According to HSE06-D3(BJ)//r2SCAN+rVV10, the reaction O-H* + SiH2(NEt2)2 → O-SiH2(NEt2)* + HNEt2 (first ligand exchange) on amorphous SiO2 with 4.1 OH/nm² (periodic surface cell, 1.45 nm²) (remark: r2SCAN+rVV10 missed its lab check on barriers; a higher saddle may lie on the way; one patch of a glass that a learned potential made; the by-product is still bonded) has a reverse activation energy from the adsorbed products of 0.16 eV.

At the r2SCAN level, O vacancy near the amorphous HfO2/amorphous InGaZnO4 interface (6.3 Å into the amorphous InGaZnO4 from interface 1, total charge +2, reaction: H in the O vacancy + H on a nearby anion → the vacancy + H2) (remark: one path at one site in one model; the end was held apart, and is no minimum; the H2 is bound to the site; a doubtful saddle; no saddle lies above both ends; not checked against measurements) shows a back-reaction barrier, E_b,rev of 0.00 eV.

According to ωB97M-V//r2SCAN+rVV10, the etch step (*Ge)2(*GeH)SiF + HF(g) + H2O(g) → (*Ge)2SiF2 + *GeH2 + H2O(g) (HF breaking the Si-Ge dimer bond, with H2O as the proton's relay; Ge in place of three of the site's Si neighbours) on (2×1) Si(100) with H on every dimer atom, one each (1.18 nm^2 surface supercell) (remark: r2SCAN+rVV10 missed its lab check on barriers; a higher saddle may lie on the way; a lower path may exist; the saddle covers only a later part of the step; the saddle covers only part of the step) has a reverse activation energy from the adsorbed products of 1.89 eV.

At the RPBE//r2SCAN+rVV10 level, the reaction Hf(NMe2)4 → Hf(NMe2)3* + NMe2* (dissociative adsorption) on bare beta-Si3N4(0001) (periodic surface cell, 1.50 nm²) (remark: r2SCAN+rVV10 missed its lab check on barriers; a higher saddle may lie on the way; other bonds change too; the saddle may be that of another motion) shows a reverse barrier height E_b,rev of 0.28 eV.